When a Si-for-Zr substitution paired with interstitial O in monoclinic ZrO₂ (charge 0, atom: Zr with 8 O at 2.07 to 2.44 Å, 2.4 Å from the defect) is calculated with PBEsol ΔSCF on r2SCAN geometries (remark: such values missed their lab check, which had only other elements), the Zr 3d BE shift vs. pristine crystal is -0.04 eV.